trigonal CsCaYCl$_6$ [P312, no. 149]; r2SCAN+rVV10; quadrupole coupling size (Ca): 0.172 MHz; highest NQR line (Ca): 0.037 MHz; field gradient Vzz (Y): -0.51 ×10²¹ V/m²; field gradient's asymmetry (Y): 0.00; field gradient Vzz (Cl): 2.76 ×10²¹ V/m²; field gradient's asymmetry (Cl): 0.96
tetragonal Zr$_2$TiAuN [P4/mmm, no. 123]; DFT (r2SCAN); quadrupole coupling size (Ti): 52.2 MHz; highest NQR line (Ti): 11.2 MHz; field gradient Vzz (N): -0.88 ×10²¹ V/m²; field gradient's asymmetry (N): 0.00; quadrupole coupling size (N): 0.436 MHz; highest NQR line (N): 0.327 MHz